Simulation summary

When Zr₂S₃ (C2/m) is calculated with r2SCAN, the plasma energy is 3.86 eV, the root-mean-square Fermi velocity is 4.99 ×10⁵ m/s, the ρ0 × λ is 17.7 ×10⁻¹⁶ Ω m², the ωp,min is 3.02 eV, the max. plasma freq. is 4.34 eV and the best-axis ρλ is 14.5 ×10⁻¹⁶ Ω m².